Within PBEsol, SrCo$_{2}$GeP (Fmm2) (I4mm-type ordering) is found to have a length of lattice vector a of 5.337 angstrom, a length of lattice vector b of 5.338 angstrom, a lattice parameter c of 11.64 angstrom, a ρ of 6.188 g/cm³ and an average nearest-neighbor distance of 2.394 angstrom. Within PBEsol, AuSi4Sb2 (C2/m) (+2% biaxial strain in the (001) plane, other dimensions held) is found to have a DOS within ~0.2 eV of E$_{F}$ of 0.395 states/eV per atom, a strain energy per atom of 9.673 meV/atom and an average in-plane stress (tensile positive) of 3.427 GPa. Within rVV10, C6H2F4O2 (P21/c) (at 0.5 GPa) (remark: doubtful) is found to have a hole effective mass m$_{h}$* harmonically averaged over directions of 8.107 m0. NbNi$_{2}$Al (P4/mmm) (in the NbPd$_{2}$Al lattice) was studied in r²SCAN, where its calculated energy band gap equals 0.00 eV. When unstrained NbNi2Al (Heusler, Fm-3m) is measured, the band gap is 0 eV (a metal, no gap). Within HSE06, beta-cristobalite silica (I$\bar{4}$2d) (+1.2% equibiaxial strain in (100)) is found to have a conduction-band effective mass of 0.57 m0. In experiments on SiO2 (amorphous), the electron mass is 0.5 m_e (film, tunnelling effective mass, thermally grown thin oxide, Fowler-Nordheim tunnelling). KBrCl$_{6}$ (C2/m) was studied in PET-MAD-S 1.6 (machine-learned potential), where its VRH shear modulus G equals 4.91 GPa, its isotropic Young's modulus in the Voigt–Reuss–Hill (VRH) scheme equals 12.74 GPa, its Poisson's ratio ν$_{H}$ in the Hill approximation equals 0.296, its longitudinal sound speed in the polycrystalline material equals 2.789 km s⁻¹, its isotropic aggregate V$_{S}$ equals 1.501 km s⁻¹ and its elastic-constant Debye temperature T$_{D}$ equals 157.8 K. BaLa$_{2}$Pt (R$\bar{3}$m) was studied in PBEsol (remark: without LO-TO splitting), where its ω$_{max}$(Γ) equals 123 cm-1. Hf$_{2}$NbGa (Cmcm) was studied in PET-OMat-S (machine-learned potential), where its lowest Γ-point phonon frequency excluding acoustic modes (imaginary reported as negative) equals 67.12 cm-1. Within LDA (VWN), L12 PdCu$_{3}$ (Pm$\bar{3}$m) ([111] axis strained uniaxially by -3%) is found to have a calculated energy band gap of 0.00 eV. As measured, unstrained PdCu3 (Fm-3m) has a band gap of 0 eV (a metal, no gap). Mg$_{4}$ZrTiFe$_{2}$Rh$_{8}$ (I4/mmm) was studied in PET-OMat-S (machine-learned potential) (remark: without LO-TO splitting), where its ω$_{max}$(Γ) equals 349 cm-1. In$_{2}$IBr (C2/m) was studied in rev-vdW-DF2, where its ρ equals 4.566 g/cm³, its average nearest-neighbor distance equals 2.861 angstrom, its length of lattice vector a equals 10.85 angstrom, its length of lattice vector b equals 5.508 angstrom, its lattice parameter c equals 11.47 angstrom and its lattice angle β of the conventional cell equals 112.2 degrees. Within MACE-MPA-0 (machine-learned potential), CoAg$_{2}$ (I4/mmm) (remark: without LO-TO splitting) is found to have an ω$_{max}$(Γ) of 176 cm-1. Within EAM (force field), Ta$_{3}$W (Immm) (+1.8% shear, axes [100] and [010]) is found to have a strain energy per atom of 1.763 meV/atom and a shear component of the stress tensor of 1.806 GPa. Within rVV10, FeNi$_{2}$Ga (P4/mmm) (under 5 GPa) is found to have an orbital part of the moment on the most strongly magnetic element of 0.084 μB. Within HSEsol, Re2AlGaSi2 (P4mm) is found to have a calculated energy band gap of 0.93 eV. Within PBEsol, RbCl2 (I4/mmm) (+3% biaxial strain in the (110) plane) is found to have a mean atomic volume of 36.2 A^3/atom.